Calculated properties

Zn2HgTe3 (No. 156), (11-20) surface plane, thickness t = 6.6 Å / DFT-LDA / ionization potential (IP): 5.26 eV